Simulation summary

Q: What does rMS-RPBEl give for Cs2TaSI5 (I4mm)?
A: The volume is 53 Å³/atom.

Q: What does r²SCAN give for Li4SrSb2 (R-3m)?
A: The lowest optical phonon at the zone centre (negative if imaginary) is 66.65 cm⁻¹.

Q: What does rVV10 give for Zr3S3Se2Te (P3m1) (ε_biax = -0.8% in the (0001) plane)?
A: The density of states within about 0.2 eV of the Fermi level is 0.222 states/eV per atom, the energy relative to the unstrained cell is 1.064 meV/atom and the mean in-plane stress, positive in tension is -0.966 GPa.

Task: estimate the HSE06 result for calcite-type GaBO3.
Answer: calculated band gap 6.2 eV

Task: estimate the r2SCAN+rVV10 result for ZrSnSe2Te2 (P3m1) (remark: without LO-TO splitting).
Answer: highest zone-center phonon frequency 232 cm-1

Task: estimate the GGA-PBEsol result for BaPt2Au3 (Cmmm).
Answer: longitudinal speed of sound in a polycrystal 3.637 km/s, transverse speed of sound in a polycrystal 1.855 km/s and elastic Debye temperature 226.8 K

Task: estimate the r²SCAN result for In4Ga2P3As3 (P3m1) (under 1 GPa pressure).
Answer: calculated smallest direct gap 0.466 eV

Q: What does HSE06 give for Mg2Se3S (Pm)?
A: The calculated band gap is 1.0 eV.

Q: What does M06-2X give for BaSr2Tl3S3Cl3 (Cm) (ε_biax = +1% in the (001) plane)?
A: The calculated smallest direct gap is 5.314 eV.

Task: estimate the HSE06 result for Cd4PbS3Te2 (R3m) (in the unit cell of Cd4HgS3Te2).
Answer: calculated smallest direct gap 1.165 eV

Q: What does r²SCAN give for Rb2PdS2 (Immm) (uniaxial [100] strain of +0.5%) (remark: without LO-TO splitting)?
A: The highest zone-center phonon frequency is 315 cm-1.

Q: What does HLE16 give for Mg2LaNbO6 (I4/m) (remark: doubtful)?
A: The mean electron effective mass is 4.90 m_e.